Formula, Symmetry, Case, Method, Remark, Energy of substitution [eV]
K2P3, Fddd, "Sr-on-K substitution (8-fold site), 1 in 16", MACE-MPA-0 (machine-learned potential), -, -0.58
A15 Mo3Pt, -, "Sn-on-Pt substitution, 1 in 8", PBEsol, -, 0.60
BGaP2, Pmc2_1, "Hg-on-Ga substitution, 1 in 8", HSE06, -, 2.03
KNaTa2O6, Fm-3m, "Sr substituting for K, 1 in 4", AM05, doubtful: it includes the strain energy of another functional's geometry, -2.18
PtSbSe, P3m1, "Mo substituting for Sb, 1 in 9", PBEsol, -, 1.23
Ti2ZnN, P63/mmc, "Pb substituting for Ti, 1 in 16", optB88-vdW, doubtful: it includes the strain energy of another functional's geometry, 3.37
Pt2Si3Y3, Cmcm, "Al-on-Si substitution (9-fold site), 1 in 18", PBEsol, -, 1.03
Zr2PdS4, I41/amd, "Se substituting for S, 1 in 16", HSE06, doubtful: it includes the strain energy of another functional's geometry, 0.37
Cd3HgZn4S8, Pm, "Li substituting for Zn (site 1 of 4), 1 in 8", r2SCAN, -, 0.41
As4MoP4Ta3, Cm, "Nb-on-Ta substitution (next to 5 As, 3 P and 3 Ta), 1 in 9", r²SCAN+SOC, doubtful: it includes the strain energy of another functional's geometry, -0.17
YScPt2, P21/m, "Ta substituting for Y, 1 in 8", PET-OMAD-S (machine-learned potential), -, 1.72
Ge5Mo3Si3V, Pm, "Al-on-Ge substitution (site 1 of 5), 1 in 10", HSE06, -, 0.22
Sr8AuP5, I-4, "As substituting for P (site 2 of 2), 1 in 10", HSE06, doubtful: it includes the strain energy of another functional's geometry, -0.25
InAl5P4Sb2, P3m1, "Se substituting for Sb (next to 1 Al and 3 In), 1 in 6", r2SCAN, -, -0.95
C2Ge7Si7, P1, "N-on-C substitution (next to 4 Si), 1 in 4", SevenNet-0 (machine-learned potential), -, -1.22
Cs2AgNbSe4, C2/c, "Sb substituting for Se, 1 in 16", PBEsol, -, 2.36